Calculated properties

HSE06 on r2SCAN geometries run on InGaZnO4 in the amorphous state, O atom (bonded to 1 In, 1 Ga and 2 Zn; 3.45 Å from the defect) at an O vacancy holding one H (charge +1; as H on metal; the missing O was bonded to 2 In, 1 Ga and 1 Zn; nearest metals Ga at 1.7 Å, In at 2.4 Å, Zn at 2.6 Å, In at 2.8 Å and Zn at 3.2 Å) (remark: such values missed their lab check; a learned potential made the glass; the sign means little, as η is near 1) finished: quadrupole coupling C_Q of ¹⁷O = 3.36 MHz